Simulation summary

When LiV3O8 (P21/m) is calculated with PBE0, the highest phonon at Γ with LO-TO splitting is 1119 cm⁻¹.
We ran BLYP on bromellite (beryllium oxide) and found that its highest phonon at Γ with LO-TO splitting is 1061 cm⁻¹. Experiment gives BeO (P63mc) a zone-centre LO phonon of 32.7 THz, or 1090 cm⁻¹.
We ran HSE06+D3 on β-silver molybdate (remark: D3 may have made this false) and found that its highest phonon at Γ with LO-TO splitting is 925 cm⁻¹.
We ran HSE06 on rock-salt rubidium fluoride and found that its highest phonon at Γ with LO-TO splitting is 263 cm⁻¹ and its LO phonon at Γ is 263 cm⁻¹. Experiment gives RbF (Fm-3m) a zone-centre LO phonon of 286 cm⁻¹ (infrared reflectivity oscillator fit).
We ran vdW-DF3-opt2 on Ta4AlC3 (P63/mmc, hexagonal) (remark: the same as without the splitting, since it is a metal in vdW-DF3-opt2) and found that its highest phonon at Γ with LO-TO splitting is 681 cm⁻¹.
When rock-salt cadmium oxide is calculated with vdW-DF3-opt2 (remark: the same as without the splitting, since it is a metal in vdW-DF3-opt2), the highest phonon at Γ with LO-TO splitting is 253 cm⁻¹. Experimentally, CdO (Fm-3m) has a zone-centre LO phonon of 527 cm⁻¹ (cubic).
When cubic cobalt(II) oxide (Fm-3m, cubic) is calculated with MS2 (remark: the same as without the splitting, since it is a metal in MS2), the highest phonon at Γ with LO-TO splitting is 425 cm⁻¹. Measurements on CoO (Fm-3m) find a zone-centre LO phonon of 520 cm⁻¹ (rock-salt, neutron scattering).
When rutile MgF2 (P42/mnm) is calculated with HSEsol, the highest phonon at Γ with LO-TO splitting is 630 cm⁻¹.
We ran HSE06+D3 on perovskite YTiO3 (Pnma) and found that its highest phonon at Γ with LO-TO splitting is 711 cm⁻¹.
When cubic zirconia (Fm-3m, cubic) is calculated with B3LYP, the highest phonon at Γ with LO-TO splitting is 667 cm⁻¹ and the LO phonon at Γ is 667 cm⁻¹. Experimentally, it has a zone-centre LO phonon of 680 cm⁻¹ (fluorite).
We ran revPBE+D3 on CrBr3 (R-3) (remark: D3 may have made this false) and found that its highest phonon at Γ with LO-TO splitting is 303 cm⁻¹.
We ran revPBE on rock-salt chromium nitride (remark: the same as without the splitting, since it is a metal in revPBE) and found that its highest phonon at Γ with LO-TO splitting is 510 cm⁻¹.